[r2SCAN meta-GGA] monoclinic Ti3CsF9 (C2/m): Curie temperature (Tc) = 142 K, mean-field estimate of the ordering temperature = 205 K, Curie–Weiss temperature = 205 K, energy width of the spin-wave spectrum = 135 meV
[r²SCAN+U] tetragonal NbCrAlO6 (P42nm): Curie temperature (Tc) = 22 K, mean-field estimate of the ordering temperature = 28 K, Curie–Weiss temperature = 28 K, energy width of the spin-wave spectrum = 13 meV, spin stiffness D = 29 meV Å², A_ex = 0.26 pJ/m
[r²SCAN+U] monoclinic PtMnSbO6 (C2/c): Curie temperature (Tc) = 81 K, mean-field estimate of the ordering temperature = 100 K, Curie–Weiss temperature = 100 K, energy width of the spin-wave spectrum = 23 meV, spin stiffness D = 74 meV Å², A_ex = 1.2 pJ/m
[r²SCAN+U] monoclinic VLa2CaO6 (P21/c): Curie temperature (Tc) = 4.6 K, mean-field estimate of the ordering temperature = 6.4 K, Curie–Weiss temperature = 6.4 K, energy width of the spin-wave spectrum = 6.3 meV, spin stiffness D = 14 meV Å², A_ex = 0.04 pJ/m